When La substituting for Be (La_Be) in wurtzite BeO (space group #186) (net charge +1 e) is calculated with PBEsol, the interatomic separation r(La-O) for the 3 O atoms closest to La is 2.11 Å, the La–O bond-stretching stiffness for each of the 3 O atoms closest to La is 15.6 eV/Å², the separation between lanthanum and its 4th closest neighboring oxygen atom is 2.13 Å and the k_stretch(La–O) for the 4th nearest O is 14.2 eV/Å².